[DFT (r2SCAN)] Cu4LaAsP2 (P4/nmm, tetragonal), neutral missing As atom, 32-atom cell, from the pure elements: formation energy = 2.1 eV
[SevenNet-l3i5+D3(BJ) (machine-learned potential)] Cd3Mg2Se4Te (Cm, monoclinic): volume = 29 Å³/atom
[PET-OMat-S (machine-learned potential)] Ni4ZrHf2Ge2Si2 (Imm2, orthorhombic): bulk modulus = 160 GPa
[DFT (r2SCAN)] Ru6GeSi5 (Pmmm, orthorhombic), Mn replacing Ru (14-fold site), 1 in 12: density of states within about 0.4 eV of the Fermi level = 0.179 states/eV per atom
[HSEsol] Nb3Si2 (P4/mbm, tetragonal): density of states within about 0.4 eV of the Fermi level = 0.440 states/eV per atom
[r2SCAN+D3(BJ)-ATM] Ta5Pt (Cmmm): formation energy = -0.3 eV/atom
[DFT (r2SCAN)] (10-10)-oriented Al3RhLa3Ge2 surface (P-62m, hexagonal), 6.2 Å film: mean distance to the nearest neighbour = 2.753 Å, distance between the film's outermost nuclei = 5.136 Å, shortest distance between two atoms = 2.616 Å
[DFT-PBEsol] AgBSe2 (I-42d): formation energy = -0.1 eV/atom
[PET-OMAD-S (machine-learned potential)] AlScGaN2P (Cm, monoclinic): formation energy = -0.9 eV/atom
[HISS+SOC] (11-20)-oriented ZrLa2CaO6 surface (R-3, rhombohedral), 8.9 Å film: electron affinity = 1.4 eV
[DFT (r2SCAN)] Zn2RuY (I4/mmm, tetragonal): lattice constant a = 4.045 Å, lattice constant c = 8.188 Å
[optB88-vdW] BaCdO2 (Pnma), (001) surface, 6.0 Å film: electron affinity = 3.2 eV
[TM] Sn3InAg12 (P4/mmm, tetragonal), neutral missing Sn atom (site 1 of 2), 32-atom cell, from the pure elements (remark: doubtful: it includes the strain energy of another functional's geometry): formation energy = 1.5 eV
[AM05] In3CuPt2La3 (P-62m, hexagonal): density of states within about 0.2 eV of the Fermi level = 0.612 states/eV per atom
[DFT-PBEsol] Na2K3I5 (Immm, orthorhombic): volume = 39 Å³/atom
[PET-OMat-S (machine-learned potential)] Pu2LaB6C3 (R-3m, rhombohedral) (remark: not the ground state): elastic constant C44 = 91.35 GPa, highest zone-centre vibration of the computed cell = 1355 cm⁻¹, energy of mixing from PuB2C and LaB2C in the R-3m structure = 5.070 meV/atom, Poisson's ratio (Hill average) = 0.179, longitudinal speed of sound in a polycrystal = 5.769 km/s, transverse speed of sound in a polycrystal = 3.606 km/s